First-principles data

The reaction MoOCl4 → MoOCl3* + Cl* at a full inhibitor layer of (dimethylamino)trimethylsilane (bound by SiMe3(NMe2) → SiC5H14N* + ½ H2; 2.0 per nm²) on W (110), bare (A = 1.48 nm² per cell) was studied in r2SCAN+rVV10 (remark: the inhibitors move aside, over an unknown barrier), where its reacting Mo-Cl distance at the transition state equals 2.86 Å, its reacting Mo-W distance at the transition state equals 2.89 Å and its reacting Cl-W distance at the transition state equals 2.51 Å.
The reaction MoO2Cl2 → MoO2Cl* + Cl* at a full inhibitor layer of 3-hexyne (bound by hexyne → C6H9* + ½ H2; 2.7 per nm²) on Cu (111), bare (A = 1.48 nm² per cell) was studied in r2SCAN+rVV10, where its reacting Mo-Cl distance at the transition state equals 3.31 Å, its reacting Mo-Cu distance at the transition state equals 3.63 Å and its reacting Cl-Cu distance at the transition state equals 2.60 Å.
The reaction MoCl5 → MoCl4* + Cl* at a full inhibitor layer of isopropanol (bound by iPrOH → C3H7O* + ½ H2; 3.9 per nm²), less one molecule per cell, on Mo (110), bare (A = 1.54 nm² per cell) was studied in r2SCAN+rVV10 (remark: an unconfirmed saddle; the inhibitors move aside, over an unknown barrier), where its smaller reactive Mo-Cl separation at the transition state equals 2.99 Å, its longer reacting Mo-Cl distance at the transition state equals 3.65 Å and its reacting molybdenum–molybdenum internuclear distance in the activated complex equals 3.76 Å.
Within r2SCAN+rVV10, the reaction MoCl5 → MoCl4* + Cl* at a full inhibitor layer of acetic acid (bound by AcOH + OH* → C2H3O2* + H2O; 3.8 per nm²), less one molecule per cell, on disordered RuO$_2$ on Ru(0001) with an OH density of 3.8 nm⁻² (ruthenium native-oxide model) (A = 1.57 nm² per cell) (remark: one patch of a glass that a learned potential made; the reference layer relaxed to a lower form) is found to have a reacting Mo-Cl distance at the transition state of 3.37 Å and a reacting Cl-Ru distance at the transition state of 2.29 Å.
Within r2SCAN+rVV10, the reaction MoCl5 → MoCl4* + Cl* at a full inhibitor layer of butanethiol (bound by BuSH → C4H9S* + ½ H2; 5.6 per nm²), less one molecule per cell, on bare TiN(100) (1.78 nm² cell) (remark: other bonds change too; the inhibitors move aside, over an unknown barrier; the reference layer relaxed to a lower form) is found to have a reacting Mo-Cl distance at the transition state of 3.43 Å and a reacting Cl-Ti distance at the transition state of 2.32 Å.
Within r2SCAN+rVV10, the reaction MoCl5 → MoCl4* + Cl* at a full inhibitor layer of aniline (bound by aniline → C6H6N* + ½ H2; 2.0 per nm²), less one molecule per cell, on Co (0001), bare (A = 1.47 nm² per cell) (remark: an unconfirmed saddle) is found to have a reacting Mo-Cl distance at the transition state of 3.26 Å and a reacting Cl-Co distance at the transition state of 2.42 Å.
The reaction MoCl5 → MoCl4* + Cl* at a full inhibitor layer of aniline (bound by aniline → C6H6N* + ½ H2; 1.9 per nm²) on Ru (0001), bare (A = 1.57 nm² per cell) was studied in r2SCAN+rVV10 (remark: an unconfirmed saddle; the inhibitors move aside, over an unknown barrier), where its reacting Mo-Cl distance at the transition state equals 2.93 Å and its reacting Cl-Ru distance at the transition state equals 2.52 Å.